Computed values

Compound, Case, Theory, Remark, Result
wurtzite ZnO with Li on 8.33% of the cation sites and Sc on 8.33% of the cation sites, "stress-free, one quasi-random Zn40Li4Sc4O48 cell, uniform polarization reversal through the layered hexagonal structure", DFT (PBEsol), not checked against measurements, "polarisation switching barrier 62.3 meV per formula unit; energy of the polarization-reversed state with respect to the starting state, for a fixed dopant arrangement -0.2 meV per formula unit; spontaneous polarisation along c, taken as half the switched charge 78.0 μC/cm2"
"magnesium- and titanium-codoped wurtzite GaN, with 8.33% and 8.33% of cation sites occupied, respectively", "uniform switching path through layered-hexagonal, (0001) film, ε_biax = +2%, one quasirandom Ga40Mg4Ti4N48 cell", r2SCAN+rVV10, not checked against measurements, "polarisation switching barrier 355.2 meV per formula unit; energy of the polarization-reversed state with respect to the starting state, for a fixed dopant arrangement 3.0 meV per formula unit; spontaneous polarisation along c, taken as half the switched charge 123.0 μC/cm2"
"wurtzite AlN with Mg and Zr substituting for 12.5% and 12.5% of all cations, respectively, and successively filling neighboring (0001) planes", "mechanically free, Al36Mg6Zr6N48 cell, homogeneous polarity inversion along the layered hexagonal pathway", r2SCAN+rVV10, not checked against measurements, "polarisation switching barrier 176.2 meV per formula unit; energy of the polarization-reversed state with respect to the starting state, for a fixed dopant arrangement 0.0 meV per formula unit; spontaneous polarisation along c, taken as half the switched charge 126.7 μC/cm2"
polar orthorhombic (Pca21) Hf0.5Zr0.5O2 with Sr on 3.12% of the cation sites and compensating vacancies on 1.56% of the O sites, "(111) film at 0% biaxial strain, one quasi-random Zr16Hf15SrO63 cell, uniform polarization reversal through the tetragonal structure", r2SCAN+rVV10, not checked against measurements, "polarisation switching barrier 57.8 meV per formula unit; energy of the polarization-reversed state with respect to the starting state, for a fixed dopant arrangement 30.5 meV per formula unit; spontaneous polarisation along c, taken as half the switched charge 48.7 μC/cm2; OOP spontaneous polarization 28.4 μC/cm2"
Eu-substituted polar orthorhombic ZrO2 with Eu on 6.25% of cation sites and 1.56% of the O sites vacant to compensate it, "σ = 0, Zr30Eu2O63 SQS (one configuration), homogeneous P reversal through Pbcm, O anions traversing the metal planes", DFT (PBEsol), not checked against measurements, "polarisation switching barrier 146.9 meV per formula unit; energy of the polarization-reversed state with respect to the starting state, for a fixed dopant arrangement 16.0 meV per formula unit; spontaneous polarisation along c, taken as half the switched charge 67.5 μC/cm2"
anion-doped polar o-Hf0.5Zr0.5O2 with 3.12% of the anion sites occupied by N and 1.56% of the O sites vacant as charge compensation, "biaxially strained (-2%) (001) film, single Hf16Zr16O61N2 SQS, coherent polarization reversal, O-crossing path through Pbcm (cation planes traversed)", r2SCAN+rVV10, not checked against measurements, "polarisation switching barrier 141.8 meV per formula unit; energy of the polarization-reversed state with respect to the starting state, for a fixed dopant arrangement 18.9 meV per formula unit; spontaneous polarisation along c, taken as half the switched charge 66.3 μC/cm2"
"magnesium- and zirconium-codoped wurtzite AlN, with 8.33% and 8.33% of cation sites occupied, respectively", "uniform switching path through layered-hexagonal, (0001) film, ε_biax = +3%, one quasirandom Al40Mg4Zr4N48 cell", DFT (PBEsol), not checked against measurements, "polarisation switching barrier 107.7 meV per formula unit; energy of the polarization-reversed state with respect to the starting state, for a fixed dopant arrangement -0.4 meV per formula unit; spontaneous polarisation along c, taken as half the switched charge 104.3 μC/cm2"
polar orthorhombic (Pca21) ZrO2, "(011) film at -2% biaxial strain, lowest unconstrained path found for polarization reversal in 32 formula units", DFT-LDA, not checked against measurements; the path passes a structure below both polar states, polarisation switching barrier 20.7 meV per formula unit